According to r2SCAN0, cadmium silicon phosphide (I$\bar{4}$2d) has a highest phonon at Γ with LO-TO splitting of 527 cm⁻¹. According to DFT-LDA, zinc-blende AlP (F-43m) has a highest phonon at Γ with LO-TO splitting of 494 cm⁻¹ and a LO phonon at Γ of 494 cm⁻¹. Experiment gives AlP (F-43m) a zone-centre LO phonon of 62.1 meV (zincblende). At the HSEsol level, tetragonal terbium phosphate shows a highest phonon at Γ with LO-TO splitting of 1216 cm⁻¹. At the vdW-DF-cx level, V2AlC MAX phase (P63/mmc) (remark: the same as without the splitting, since it is a metal in vdW-DF-cx) shows a highest phonon at Γ with LO-TO splitting of 715 cm⁻¹. At the HSEsol level, Ca12Al14O33 (I-4) shows a highest phonon at Γ with LO-TO splitting of 948 cm⁻¹. According to hybrid DFT (HSE06), AlTa$_{4}$C$_{3}$ MAX phase (remark: the same as without the splitting, since it is a metal in HSE06) has a highest phonon at Γ with LO-TO splitting of 732 cm⁻¹. At the r2SCAN+D4 level, magnetite (iron(II,III) oxide) (Fd$\bar{3}$m) (remark: the same as without the splitting, since it is a metal in r²SCAN+D4) shows a highest phonon at Γ with LO-TO splitting of 650 cm⁻¹. According to PBE+D3, wurtzite aluminum nitride (P6$_{3}$mc) has a highest phonon at Γ with LO-TO splitting of 903 cm⁻¹. As measured, it has a zone-centre LO phonon of 910 cm⁻¹ (wurtzite, polar optical phonon). At the HSEsol level, zinc telluride (F$\bar{4}$3m) shows a highest phonon at Γ with LO-TO splitting of 210 cm⁻¹ and a LO phonon at Γ of 210 cm⁻¹. When it is measured, the zone-centre LO phonon is 26 meV. According to r2SCAN+D3, monoclinic lanthanum vanadate has a highest phonon at Γ with LO-TO splitting of 949 cm⁻¹. At the optB86b-vdW level, V$_{2}$GeC (P6$_{3}$/mmc) (remark: the same as without the splitting, since it is a metal in optB86b-vdW) shows a highest phonon at Γ with LO-TO splitting of 682 cm⁻¹. According to B3LYP, pyrochlore Y2Ti2O7 (Fd-3m) has a highest phonon at Γ with LO-TO splitting of 781 cm⁻¹. At the r2SCAN+D4 level, neodymium vanadate (I4$_{1}$/amd) shows a highest phonon at Γ with LO-TO splitting of 960 cm⁻¹. At the B3LYP level, wurtzite CdS (P63mc) shows a highest phonon at Γ with LO-TO splitting of 287 cm⁻¹. Experimentally, CdS (P63mc) has a zone-centre LO phonon of 305 cm⁻¹. According to optB86b-vdW, zirconium silicon sulfide (P4/nmm) (remark: the same as without the splitting, since it is a metal in optB86b-vdW) has a highest phonon at Γ with LO-TO splitting of 345 cm⁻¹. According to RPBE, monoclinic gallium(III) sulfide has a highest phonon at Γ with LO-TO splitting of 403 cm⁻¹. Experiment gives Ga2S3 (γ, F-43m) a zone-centre LO phonon of 10.8 THz, or 360 cm⁻¹ (298 K, infrared reflectivity). At the HSEsol level, scheelite-type barium tungstate (I4$_{1}$/a) shows a highest phonon at Γ with LO-TO splitting of 969 cm⁻¹. According to AM05, 9R-barium ruthenate (R$\bar{3}$m) (remark: the same as without the splitting, since it is a metal in AM05) has a highest phonon at Γ with LO-TO splitting of 657 cm⁻¹. At the PBE0 level, CsCl-type cesium bromide shows a highest phonon at Γ with LO-TO splitting of 104 cm⁻¹ and a LO phonon at Γ of 104 cm⁻¹. Experiment gives CsBr (Pm-3m) a zone-centre LO phonon of 112 cm⁻¹ (infrared reflectivity oscillator fit). At the DFT (PBE) level, fluorite cadmium fluoride shows a highest phonon at Γ with LO-TO splitting of 358 cm⁻¹ and a LO phonon at Γ of 358 cm⁻¹. In experiments on it, the zone-centre LO phonon is 380 cm⁻¹ (fluorite, 298 K). At the hybrid DFT (HSE06) level, delafossite LaCuO2 (R-3m) shows a highest phonon at Γ with LO-TO splitting of 698 cm⁻¹. According to PBE+D3, calcite-type FeBO3 (R-3c) (remark: D3 may have made this false) has a highest phonon at Γ with LO-TO splitting of 1256 cm⁻¹. At the HSEsol level, 1T-zirconium diselenide (P$\bar{3}$m1) shows a highest phonon at Γ with LO-TO splitting of 274 cm⁻¹. According to MS2, AlB2-type magnesium diboride (P6/mmm) (remark: the same as without the splitting, since it is a metal in MS2) has a highest phonon at Γ with LO-TO splitting of 733 cm⁻¹.